Calculated properties

Within PBE, C15 CaPd₂ in Fd3̄m (at p = 6 GPa) is found to have an atomic volume of 18.3 Å3/atom.